Simulation summary

Q: What does RPBE give for the (010) surface of GeSn2N4 (P2_1/m) (film thickness 8.3 Å)?
A: The ionization potential is 5.38 eV.

Q: What does PET-OMAD-S (machine-learned potential) give for KNaH2 (P4/mmm)?
A: The volume is 18.3 Å³ per atom.

Q: What does r²SCAN give for the (001) surface of rock salt silver monochloride (Fm-3m) (film thickness 16.3 Å)?
A: The mean distance to the nearest neighbour is 2.753 Å, the distance between the film's outermost nuclei is 14.05 Å and the shortest distance between two atoms is 2.722 Å.

Task: estimate the LDA result for a (10-10)-cut slab of titanium monosulphide (around 8 Å in thickness).
Answer: calculated band gap 0.00 eV

Task: estimate the PBE result for the (100) surface of ordered RhGe0.5Si0.5 (Pmn2_1) (film thickness 8.0 Å).
Answer: calculated band gap 0.00 eV

Task: estimate the r²SCAN result for the (110) surface of InAl2N3 (Cmc2_1) (film thickness 14.7 Å).
Answer: surface energy 2.06 J/m²

Task: estimate the PET-OMat-S (machine-learned potential) result for ordered Sn0.125Ge0.25Si0.625 (Amm2).
Answer: transverse speed of sound in a polycrystal 3.547 km/s and elastic Debye temperature 411.8 K

Q: What does PBEsol give for the (0001) surface of TiTa2 (P-3m1) (film thickness 5.7 Å)?
A: The work function is 3.90 eV.

Q: What does PBEsol give for a neutral C interstitial in Mo3TlTe3 (P63/m) (28-atom cell) (remark: doubtful: the moment doesn't fit the electron count, so bands are partly filled on this k-mesh)?
A: The net spin moment of the cell is 1.144 μB and the largest spin moment on one atom is 0.094 μB.

Task: estimate the r²SCAN result for InGa3PBiSb2 (Cm).
Answer: density of states within about 0.4 eV of the Fermi level 0.050 states/eV per atom

Q: What does PBE give for HgSb2O6 (P-31m)?
A: The calculated band gap is 0.47 eV.

Q: What does r²SCAN give for the (11-20) surface of Ru2RhCo2 (R3m) (6.5 Å film) (remark: doubtful: it includes the strain energy of another functional's geometry)?
A: The surface energy is 2.58 J/m².

Q: What does r²SCAN give for Na6ZnGe2 (C2/m)?
A: The density of states within about 0.2 eV of the Fermi level is 0.043 states/eV per atom.

Q: What does PBE give for VNbCN (P3m1) (remark: doubtful: it includes the strain energy of another functional's geometry)?
A: The energy of formation is -0.74 eV per atom.

Task: estimate the PBEsol+D3 result for Al2In4P2As3Sb (P1).
Answer: energy of formation -0.25 eV per atom

Q: What does TPSS give for the (010) surface of ordered AlAs0.25Sb0.75 (Cm) (film thickness 10.7 Å)?
A: The calculated smallest direct gap is 0.897 eV.